Calculated properties

crystal; space group; theory; remark; result
Li8SnO6; R-3; r²SCAN shifted to the HSE06 gap; -; "zero-frequency electronic refractive index 1.71; high-frequency dielectric constant 2.93; refractive index n (λ = 589 nm) 1.73; long-wavelength Δn 0.020; optical anisotropy Δn (589 nm) 0.021; Abbe's number 50"
monoclinic sodium closo-dodecaborate (Na2B12H12); P2_1/c, No. 14; r2SCAN; -; "valence-band hole effective mass at an angle of 7° to the reciprocal axis c* 4.7 mₑ; m_h* along b 9.3 mₑ; valence-band hole effective mass at an angle of 7° to a 14 mₑ"
CsErHgS3; Cmcm; r²SCAN+rVV10; -; "shortest Hg–S bond length 2.45 angstrom; shortest Er–S bond length 2.76 angstrom; shortest Cs–S bond length 3.48 angstrom"
BaZrPd2Sb2; P-3m1; r²SCAN+rVV10; metallic, and in good metals electrons carry most of the heat; "ratio of bulk modulus to shear modulus 3.63; P-wave velocity V_P 3.69 km/s; transverse sound velocity 1.66 km/s; mean sound velocity v_m 1.87 km/s; T_Debye 191 K; minimal lattice thermal conductivity (k_min) 0.46 W/m-K"
cubic MoVTi2; F-43m, No. 216; r2SCAN; -; "lightness in the CIE L*a*b* color space 79; CIELAB a* 0.00; CIE b* 3; metric chroma C*_ab 3"
tetragonal ordered SrPt2Sn1.5Si0.5; P-4m2, No. 115; r2SCAN; -; ρλ product along the least favorable axis 51.3 ×10⁻¹⁶ Ω m²
monoclinic Pd2Y3La2; C2/m, No. 12; r2SCAN; -; stiffness coefficient c46 0.7 GPa
Li4CoTiO6; C2; r²SCAN+U; -; "m_e* (DOS) 4.6 mₑ; effective conduction band density of states (300 K) 2.5e+20 per cm³; energy distance to the next-lowest conduction band with the same spin orientation 0.20 eV; hole mass 3.4 mₑ; hole density-of-states effective mass 3.1 mₑ; N_v at 300 K 1.4e+20 per cm³"